First-principles data

CaCo<sub>2</sub>Zn<sub>9</sub> (space group P6/mmm), (0001) plane strained biaxially by -1.2% by PBEsol (remark: doubtful: the average over energy may be far from the value at the Fermi level itself, and can even change the other way) => N(E) within ~0.4 eV of E<sub>F</sub> 0.528 states/eV per atom
Pt3Cu (space group P-6m2), on the lattice of Co3Cu by PBE => N(E) within ~0.2 eV of E<sub>F</sub> 0.703 states/eV per atom, average Fermi velocity 6.178 10⁵ m/s
ordered SnGe<sub>1.5</sub>Si<sub>0.5</sub>N<sub>4</sub> (space group Cm), +2.4% uniaxial strain parallel to [001] by HSE06@PBE => theoretical electronic band gap 2.1 eV
BeGa<sub>2</sub>O<sub>4</sub> (space group P2<sub>1</sub>/m), (001) plane strained biaxially by +2.4% by PET-OMat-S+D3(BJ) (machine-learned potential) => E<sub>strain</sub> 8.133 meV per atom, direction-averaged in-plane stress σ<sub>ip</sub> (positive for tension) 4.670 GPa
In4Se3S (space group R3m) by r²SCAN+D3(BJ) => reciprocal of the direction-averaged inverse hole effective mass 0.180 m0
ErNbInC (space group P63mc) by r²SCAN => enthalpy of formation -0.7 eV atom⁻¹
ordered MgS<sub>0.8</sub>Se<sub>0.2</sub> (space group I4/mmm) by SevenNet-0 (machine-learned potential) (remark: without LO-TO splitting) => top zone-centre optical mode 296 cm^-1
ordered Sn<sub>0.5</sub>Ge<sub>0.5</sub>O (space group Pmn2<sub>1</sub>) by rev-vdW-DF2 => enthalpy of formation -1.3 eV atom⁻¹